Calculations on the ligand transfer F* + Hhfac → hfac* + HF, which hands hfac to a top Li atom (originally bonded to 5 F) on LiF(100) facet (1.18 nm² surface cell) with r2SCAN+rVV10 (remark: the product has a lower form) yield a length of the new O-Li bond in the product of 1.98 Å.